Computed values

1. trigonal BiGeTe$_3$ in P$\bar{3}$1m, valence-band holes: r2SCAN + SOC (remark: The undoped crystal's own electrons and holes change the coefficient by 10 μV/K or more up to 10¹⁸ per cm³ at 300 K, up to 10¹⁹ at 600 K and up to 10²⁰ at 900 K, and the second set's often at heavier doping and lower temperature too. Those values, of which some even have their sign reversed, hang on the gap, and on giving electrons and holes the same relaxation time. r2SCAN usually makes a gap too narrow. HSE06 gives these bands a gap of 0.08 eV) thermopower at 900 K for a doping level of 1e+18 cm⁻³ -45 uV/K, thermopower at 900 K for a doping level of 1e+19 cm⁻³ 30 uV/K, thermopower at 900 K for a doping level of 1e+20 cm⁻³ 215 uV/K, thermopower at 900 K for a doping level of 1e+21 cm⁻³ 95 uV/K
2. Ruddlesden–Popper Ti$_3$Ag$_2$La$_2$O$_{10}$, valence-band holes: HSE06 + SOC thermopower at 900 K for a doping level of 1e+18 cm⁻³ 892 uV/K, thermopower at 900 K for a doping level of 1e+19 cm⁻³ 693 uV/K, thermopower at 900 K for a doping level of 1e+20 cm⁻³ 495 uV/K, thermopower at 900 K for a doping level of 1e+21 cm⁻³ 294 uV/K
3. monoclinic ScAlO$_3$ (scandium aluminate) in P2$_1$/m, n-type carriers: r2SCAN + SOC thermopower at 900 K for a doping level of 1e+18 cm⁻³ -801 uV/K, thermopower at 900 K for a doping level of 1e+19 cm⁻³ -603 uV/K, thermopower at 900 K for a doping level of 1e+20 cm⁻³ -405 uV/K, thermopower at 900 K for a doping level of 1e+21 cm⁻³ -214 uV/K
4. tetragonal TaIrO$_4$ in I4$_1$md, n-type carriers: HSE06 + SOC thermopower at 900 K for a doping level of 1e+18 cm⁻³ -773 uV/K, thermopower at 900 K for a doping level of 1e+19 cm⁻³ -575 uV/K, thermopower at 900 K for a doping level of 1e+20 cm⁻³ -378 uV/K, thermopower at 900 K for a doping level of 1e+21 cm⁻³ -194 uV/K
5. Ca3V2O8 in C2/m, electrons: r2SCAN + SOC thermopower at 900 K for a doping level of 1e+18 cm⁻³ -804 uV/K, thermopower at 900 K for a doping level of 1e+19 cm⁻³ -606 uV/K, thermopower at 900 K for a doping level of 1e+20 cm⁻³ -408 uV/K, thermopower at 900 K for a doping level of 1e+21 cm⁻³ -213 uV/K
6. monoclinic InAs$_3$O$_9$ in Cc, n-type carriers: r2SCAN + SOC thermopower at 900 K for a doping level of 1e+18 cm⁻³ -542 uV/K, thermopower at 900 K for a doping level of 1e+19 cm⁻³ -346 uV/K, thermopower at 900 K for a doping level of 1e+20 cm⁻³ -163 uV/K
7. orthorhombic Sr$_2$GeN$_2$ in Cmce, valence-band holes: HSE06 + SOC thermopower at 900 K for a doping level of 1e+18 cm⁻³ -14 uV/K, thermopower at 900 K for a doping level of 1e+19 cm⁻³ -7 uV/K, thermopower at 900 K for a doping level of 1e+20 cm⁻³ 51 uV/K, thermopower at 900 K for a doping level of 1e+21 cm⁻³ 55 uV/K
8. cubic Ba$_3$GeO$_5$ in P$\bar{4}$3m, valence-band holes: HSE06 + SOC thermopower at 900 K for a doping level of 1e+18 cm⁻³ 848 uV/K, thermopower at 900 K for a doping level of 1e+19 cm⁻³ 649 uV/K, thermopower at 900 K for a doping level of 1e+20 cm⁻³ 450 uV/K, thermopower at 900 K for a doping level of 1e+21 cm⁻³ 250 uV/K
9. Sr3Co(CN)3 in P63/m, holes: r2SCAN + SOC (remark: The undoped crystal's own electrons and holes change the coefficient by 10 μV/K or more up to 10¹⁸ per cm³ at 900 K, and the second set's often at heavier doping and lower temperature too. Those values hang on the gap, and on giving electrons and holes the same relaxation time. r2SCAN usually makes a gap too narrow. HSE06 gives these bands a gap of 1.68 eV) thermopower at 900 K for a doping level of 1e+18 cm⁻³ 551 uV/K, thermopower at 900 K for a doping level of 1e+19 cm⁻³ 608 uV/K, thermopower at 900 K for a doping level of 1e+20 cm⁻³ 412 uV/K, thermopower at 900 K for a doping level of 1e+21 cm⁻³ 209 uV/K
10. BaHfF6 in Cmme, holes: r2SCAN + SOC thermopower at 900 K for a doping level of 1e+18 cm⁻³ 858 uV/K, thermopower at 900 K for a doping level of 1e+19 cm⁻³ 659 uV/K, thermopower at 900 K for a doping level of 1e+20 cm⁻³ 461 uV/K, thermopower at 900 K for a doping level of 1e+21 cm⁻³ 266 uV/K
11. rhombohedral AlSiS in R$\bar{3}$m, valence-band holes: HSE06 + SOC thermopower at 900 K for a doping level of 1e+18 cm⁻³ 620 uV/K, thermopower at 900 K for a doping level of 1e+19 cm⁻³ 422 uV/K, thermopower at 900 K for a doping level of 1e+20 cm⁻³ 224 uV/K, thermopower at 900 K for a doping level of 1e+21 cm⁻³ 51 uV/K
12. cubic AuSbF$_6$ in Fm$\bar{3}$m, valence-band holes: HSE06 + SOC thermopower at 900 K for a doping level of 1e+18 cm⁻³ 843 uV/K, thermopower at 900 K for a doping level of 1e+19 cm⁻³ 646 uV/K, thermopower at 900 K for a doping level of 1e+20 cm⁻³ 447 uV/K, thermopower at 900 K for a doping level of 1e+21 cm⁻³ 247 uV/K
13. rhombohedral In$_4$B$_6$O$_{15}$ in R3, n-type carriers: HSE06 + SOC thermopower at 900 K for a doping level of 1e+18 cm⁻³ -559 uV/K, thermopower at 900 K for a doping level of 1e+19 cm⁻³ -362 uV/K, thermopower at 900 K for a doping level of 1e+20 cm⁻³ -176 uV/K
14. tetragonal In$_3$AgP$_2$Te$_2$ in P$\bar{4}$m2, valence-band holes: HSE06 + SOC thermopower at 900 K for a doping level of 1e+18 cm⁻³ 140 uV/K, thermopower at 900 K for a doping level of 1e+19 cm⁻³ 483 uV/K, thermopower at 900 K for a doping level of 1e+20 cm⁻³ 309 uV/K, thermopower at 900 K for a doping level of 1e+21 cm⁻³ 133 uV/K
15. rhombohedral GaMg$_2$BiO$_6$ in R3, valence-band holes: r2SCAN + SOC thermopower at 900 K for a doping level of 1e+18 cm⁻³ 889 uV/K, thermopower at 900 K for a doping level of 1e+19 cm⁻³ 691 uV/K, thermopower at 900 K for a doping level of 1e+20 cm⁻³ 493 uV/K, thermopower at 900 K for a doping level of 1e+21 cm⁻³ 296 uV/K
16. orthorhombic PtK$_2$As$_2$ in Cmcm, valence-band holes: r2SCAN + SOC (remark: The undoped crystal's own electrons and holes change the coefficient by 10 μV/K or more up to 10¹⁸ per cm³ at 300 K, up to 10²⁰ at 600 K and up to 10²⁰ at 900 K, and the second set's often at heavier doping and lower temperature too. Those values hang on the gap, and on giving electrons and holes the same relaxation time. r2SCAN usually makes a gap too narrow. HSE06 gives these bands a gap of 0.86 eV) thermopower at 900 K for a doping level of 1e+18 cm⁻³ 26 uV/K, thermopower at 900 K for a doping level of 1e+19 cm⁻³ 43 uV/K, thermopower at 900 K for a doping level of 1e+20 cm⁻³ 156 uV/K, thermopower at 900 K for a doping level of 1e+21 cm⁻³ 71 uV/K